Calculated properties

Within HISS, the (001) surface of NaGaAs in C2/m (21.3 Å film) is found to have an electron affinity of 2.09 eV.

A nanosheet of monoclinic LiZnCl₃ in C2/m (thickness of 2 layers) was studied in HSE06+D3, where its electron affinity equals 2.76 eV.

the tetragonal PbB₂Se₄(100) surface in I422 (7.4 Å thick film) was studied in r2SCAN+rVV10, where its electron affinity equals 3.86 eV.

Within TPSS, the wolframite indium orthotantalate(001) surface (5.2 Å thick film) is found to have an electron affinity of 3.90 eV.